Calculated properties

Q: What does DFT (LDA) give for V_Se^0 (next to 2 Bi and 1 Sc) in a sheet of ScBiSSeTe (20 atoms per supercell) (remark: doubtful)?
A: The conduction band minimum below the vacuum level is 5.14 eV.

Q: What does WC give for a (0001)-oriented ilmenite-type zinc metastannate surface (R-3, #148) (19.1 Å slab)?
A: The conduction band minimum below the vacuum level is 5.23 eV.

Task: estimate the DFT-HSE06 result for a sheet of Sn2ZrPtS8.
Answer: conduction band minimum below the vacuum level 5.16 eV

Task: estimate the PBEsol+D3(BJ) result for a (11-20)-oriented GaAlInP3 surface (P3m1, #156) (7.9 Å slab).
Answer: conduction band minimum below the vacuum level 4.19 eV